Simulation summary

HSE06 + spin-orbit coupling run on Al₀.₅₆₂₅Ga₀.₄₃₇₅As₀.₇₅P₀.₂₅/Al₀.₆₈₇₅Ga₀.₃₁₂₅As₀.₅₆₂₅P₀.₄₃₇₅ interface, coherently strained to (001)-oriented AlAs₀.₈₇₅P₀.₁₂₅ finished: electron barrier from the first layer into the second = -0.155 eV, hole barrier from the first layer into the second = 0.139 eV, calculated first layer's gap = 1.924 eV, calculated second layer's gap = 1.908 eV